r²SCAN, for the best-conducting or the mean polarisation predicts that copper monosulfide (CuS) [No. 187] has a lowest plasmon energy for the most conductive or the average polarisation of 1.71 eV. PBE, for the best-conducting or the mean polarisation gives BaCa₂Au₄ [No. 71] (wavelength: 633, thickness: 10) a lowest plasmon energy for the most conductive or the average polarisation of 8.58 eV. r²SCAN, for the best-conducting or the mean polarisation gives iridium trioxide (IrO₃) [No. 63] a lowest plasmon energy for the most conductive or the average polarisation of 3.47 eV. r²SCAN, for the best-conducting or the mean polarisation predicts that Mg₂Hg₂Al [No. 107] has a lowest plasmon energy for the most conductive or the average polarisation of 10.64 eV. r²SCAN, for the best-conducting or the mean polarisation predicts that LiMoO₃ [No. 44] has a lowest plasmon energy for the most conductive or the average polarisation of 2.12 eV. r²SCAN+rVV10, for the best-conducting or the mean polarisation gives Ac₂NiPo₆ [No. 38] (remark: above a zero of ε1 at 3.44 eV that is too damped to count) a lowest plasmon energy for the most conductive or the average polarisation of 12.75 eV. r²SCAN, for the best-conducting or the mean polarisation gives Li12Zn3Al3Sn2 [R3m] a lowest plasmon energy for the most conductive or the average polarisation of 2.05 eV. r²SCAN+rVV10, for the best-conducting or the mean polarisation gives BaPb2Sb [P4/mmm] a lowest plasmon energy for the most conductive or the average polarisation of 12.16 eV. r²SCAN, for the best-conducting or the mean polarisation gives Mg2PdIn2 [P4/mmm] (wavelength: 633, thickness: 10) a lowest plasmon energy for the most conductive or the average polarisation of 11.77 eV. r²SCAN+rVV10, for the best-conducting or the mean polarisation predicts that YIn₂Te [No. 123] has a lowest plasmon energy for the most conductive or the average polarisation of 13.38 eV. r²SCAN, for the best-conducting or the mean polarisation predicts that LuZr3S6 [C2/m] (remark: above a zero of ε1 at 1.88 eV that is too damped to count) has a lowest plasmon energy for the most conductive or the average polarisation of 19.83 eV. r²SCAN, for the best-conducting or the mean polarisation gives Hf₂TiSb [No. 82] (wavelength: 633, thickness: 10) (remark: above a zero of ε1 at 0.42 eV that is too damped to count) a lowest plasmon energy for the most conductive or the average polarisation of 17.94 eV. r²SCAN, for the best-conducting or the mean polarisation gives Li₄Cu₂AlSn [No. 115] a lowest plasmon energy for the most conductive or the average polarisation of 2.61 eV. r²SCAN, for the best-conducting or the mean polarisation predicts that SrPt₂Ga₂ [No. 129] (wavelength: 633, thickness: 10) (remark: above a zero of ε1 at 4.77 eV that is too damped to count) has a lowest plasmon energy for the most conductive or the average polarisation of 13.14 eV. PBEsol, for the best-conducting or the mean polarisation predicts that Mg₂ZnGa [No. 225] (wavelength: 800, thickness: 10) has a lowest plasmon energy for the most conductive or the average polarisation of 12.33 eV. r²SCAN, for the best-conducting or the mean polarisation predicts that Li3Pd4Pb [P4/mmm] (wavelength: 633, thickness: 10) has a lowest plasmon energy for the most conductive or the average polarisation of 7.82 eV. r²SCAN, for the best-conducting or the mean polarisation predicts that Ca₂PdGe₃ [No. 191] has a lowest plasmon energy for the most conductive or the average polarisation of 1.34 eV. PBEsol, for the best-conducting or the mean polarisation gives Mg2Ge [P63/mmc] (wavelength: 633, thickness: 10) a lowest plasmon energy for the most conductive or the average polarisation of 13.59 eV. r²SCAN, for the best-conducting or the mean polarisation gives Li₁₅Cu₈Sn₆ [No. 166] a lowest plasmon energy for the most conductive or the average polarisation of 2.48 eV. PBE, for the best-conducting or the mean polarisation predicts that SrInAl [No. 62] (wavelength: 300, thickness: 10) has a lowest plasmon energy for the most conductive or the average polarisation of 10.90 eV. r²SCAN, for the best-conducting or the mean polarisation predicts that BaCu₆P₂ [No. 123] (remark: above a zero of ε1 at 1.60 eV that is too damped to count) has a lowest plasmon energy for the most conductive or the average polarisation of 12.77 eV. r²SCAN, for the best-conducting or the mean polarisation predicts that SrMgGa3 [I-4m2] has a lowest plasmon energy for the most conductive or the average polarisation of 12.52 eV. PBEsol, for the best-conducting or the mean polarisation predicts that Y3Al2 [P4/mbm] (wavelength: 633, thickness: 10) has a lowest plasmon energy for the most conductive or the average polarisation of 12.95 eV. r²SCAN, for the best-conducting or the mean polarisation predicts that thallium antimonide (TlSb) [No. 225] (wavelength: 633, thickness: 10) has a lowest plasmon energy for the most conductive or the average polarisation of 12.98 eV.